With HSE, we obtain for the Mg_Hf-S_O associate in monoclinic HfO2 in P2_1/c, No. 14 (charge +1, spin 1/2, on the O site with 3 Hf at a mean 2.08 Å, about C1 symmetry, nucleus: Hf with 7 O at 2.02 to 2.25 Å and 1 S at 3.15 Å, 3.15 Å from the atom with the most spin) (remark: this charge is never the stable one; the isotropic part lacks core polarization) a ¹⁷⁷Hf principal hyperfine coupling constant (smallest in magnitude) of 10.9 MHz, a ¹⁷⁷Hf A-tensor eigenvalue of intermediate magnitude of 11.2 MHz and a principal component of A(¹⁷⁷Hf) with the largest absolute value of 15.0 MHz.
Calculations on the Sc_Hf-Ti_Hf associate in HfZrO4 in Pc, No. 7 (polar orthorhombic phase, Hf and Zr in alternate (001) planes, charge 0, spin 1/2, about C1 symmetry, nucleus: Hf with 7 O at 2.02 to 2.41 Å, 4.68 Å from the atom with the most spin) with HSE (remark: hardly checked against measurements for such a metal; a lower, rearranged state exists; the isotropic part lacks core polarization) yield a ¹⁷⁷Hf principal hyperfine coupling constant (smallest in magnitude) of -0.39 MHz, a ¹⁷⁷Hf A-tensor eigenvalue of intermediate magnitude of -0.44 MHz and a principal component of A(¹⁷⁷Hf) with the largest absolute value of 2.28 MHz.
Calculations on a vanadium-for-Hf substitution in hafnon (HfSiO4) (charge -2, spin 3/2, about C2v symmetry, nucleus: Hf with 8 O at 2.06 to 2.31 Å, 3.44 Å from the atom with the most spin, mean of 2 alike) with HSE (remark: hardly checked against measurements for such a metal; the isotropic part lacks core polarization) yield a ¹⁷⁷Hf principal hyperfine coupling constant (smallest in magnitude) of 1.79 MHz, a ¹⁷⁷Hf A-tensor eigenvalue of intermediate magnitude of 1.90 MHz and a principal component of A(¹⁷⁷Hf) with the largest absolute value of 2.14 MHz.
Calculations on the Hf_Si-Zr_Si associate in alpha-quartz SiO2 in P3_221, No. 154 (charge -1, spin 1/2, about C1 symmetry, nucleus: Hf with 4 O at 1.92 to 1.95 Å, part of the defect, 3.06 Å from the atom with the most spin) with HSE (remark: hardly checked against measurements for such a metal; a lower, rearranged state exists; the isotropic part lacks core polarization) yield a ¹⁷⁷Hf principal hyperfine coupling constant (smallest in magnitude) of 114 MHz, a ¹⁷⁷Hf A-tensor eigenvalue of intermediate magnitude of 121 MHz and a principal component of A(¹⁷⁷Hf) with the largest absolute value of 160 MHz.